{"formula": "K atom inserted into amorphous SiOCN containing 11% H", "case": "EF = Eg/2 above the VBM", "xc": "DFT-r2SCAN", "remark": "not checked against measurements; the glass is a bond-switching model", "most stable charge state [e]": 1}